First-principles data

crystal	case	method	remark	result
amorphous In2O3	In atom (bonded to 5 O; to 6 O without the defect; 2.06 Å from the defect) at an O vacancy (charge +2; the missing O was bonded to 3 In; nearest metals In at 2.1 Å, In at 2.1 Å, In at 2.3 Å, In at 3.5 Å and In at 3.6 Å)	HSE06 on r2SCAN geometries	such values missed their lab check, which had only other elements; a learned potential made the glass; includes a lasting rearrangement of the glass	indium-115 quadrupolar coupling C_Q 234 MHz
indium gallium oxide (amorphous, 1 In per 1 Ga)	In atom (bonded to 5 O; 3.39 Å from the defect) at an O vacancy holding one H (charge +1; as H on metal; the missing O was bonded to 2 In and 2 Ga; nearest metals In at 2.2 Å, Ga at 2.4 Å, Ga at 2.4 Å, In at 2.8 Å and Ga at 3.4 Å)	LAK on r2SCAN geometries	such values missed their lab check, which had only other elements; a learned potential made the glass	indium-115 quadrupolar coupling C_Q -170 MHz
amorphous mixed oxide of indium, gallium and zinc in the atomic proportions 2:3:1	In atom (with a share of the trapped electrons; neighbours O at 2.13, 2.20, 2.21 and 2.32 Å; nearest metal Ga at 2.70 Å; 2.87 Å from the defect) at interstitial H (charge -1; as a hydroxyl; nearest metals Zn at 2.5 Å, Ga at 2.6 Å, In at 2.8 Å, In at 2.9 Å and In at 3.0 Å)	r²SCAN	such values missed their lab check, which had only other elements; a learned potential made the glass; metals trap two of the electrons, and in HSE06 such forms are almost never as stable as charge +1; includes a lasting rearrangement of the glass	indium-115 quadrupolar coupling C_Q -224 MHz; EFG tensor asymmetry 0.05
InGaZnO4 (amorphous, quench rate = 270 K/ps)	In atom (bonded to 5 O; to 4 O without the defect; 2.50 Å from the defect) at an O vacancy holding two H (charge +2; as one H on metal and a hydroxyl; the missing O was bonded to 2 In and 2 Ga; nearest metals Ga at 1.8 Å, In at 2.0 Å, Ga at 2.4 Å, In at 2.6 Å and In at 3.7 Å)	r²SCAN	such values missed their lab check, which had only other elements; a learned potential made the glass	indium-115 quadrupolar coupling C_Q -292 MHz; EFG tensor asymmetry 0.48